KSiNH4F14 (space group P1) was studied in r2SCAN, where its ρ equals 2.22 g/cm³, its energy relative to the most stable decomposition products equals -3 meV per atom and its cohesive energy (E_coh) equals 3.43 eV/atom.

Zn3RhSb3 (space group Pnma) was studied in r²SCAN+rVV10, where its ρ equals 7.73 g/cm³, its energy relative to the most stable decomposition products equals 134 meV per atom, its cohesive energy (E_coh) equals 2.89 eV/atom and its D(EF) equals 0.29 per eV per atom.

Within r²SCAN+rVV10, CuLa2P2O (space group C2/m) is found to have a ρ of 5.82 g/cm³ and a cohesive energy (E_coh) of 5.72 eV/atom.

Within r2SCAN, Mn6TaTi (space group P4/mmm) (nonmagnetic calculation) is found to have a ρ of 9.67 g/cm³, a cohesive energy (E_coh) of 3.67 eV/atom and a D(EF) of 1.376 per eV per atom.

Within r²SCAN+rVV10, MoGeBi (space group C2/m) (nonmagnetic calculation) is found to have a ρ of 9.85 g/cm³, a cohesive energy (E_coh) of 4.25 eV/atom and a D(EF) of 0.434 per eV per atom.

Al4GeC2 (space group R-3m) was studied in r2SCAN, where its ρ equals 3.40 g/cm³, its energy relative to the most stable decomposition products equals 112 meV per atom, its cohesive energy (E_coh) equals 4.82 eV/atom and its D(EF) equals 0.11 per eV per atom.

Within r2SCAN, V3Ti4N8 (space group R-3m) is found to have a ρ of 5.28 g/cm³, an energy relative to the most stable decomposition products of 65 meV per atom, a cohesive energy (E_coh) of 6.28 eV/atom and a D(EF) of 0.29 per eV per atom.

Within r2SCAN, Al3Au2Si5 (space group Cmm2) is found to have a ρ of 5.19 g/cm³, an energy relative to the most stable decomposition products of 447 meV per atom, a cohesive energy (E_coh) of 3.88 eV/atom and a D(EF) of 0.39 per eV per atom.